## substitutional Mg on the Hf site in the TiN(111)/orthorhombic Hf0.5Zr0.5O2/TiN(111) stack with 5.6 extra O atoms per nm², 3.0 Å from the electrode's outer plane at interface 1, at a site bonded to 7 O, 6.3×10¹³ per cm²
HSE06 results
remark: one site in one model; run without spin; only its sign was checked against measurements
electron barrier shift (positive for an increase in effective work function): 0.31 eV